DFT results

monoclinic Sn$_{3}$Si$_{5}$GeC$_{3}$ [Cm], +3% biaxial (001) strain at constant perpendicular cell length by HISS+SOC -> theoretical smallest direct gap 0.446 eV, energy relative to the unstrained cell 28.05 meV/atom, mean in-plane stress, positive in tension 7.851 GPa
cubic K$_{2}$PdH$_{6}$ [Fm-3m] by r²SCAN -> theoretical smallest direct gap 3.870 eV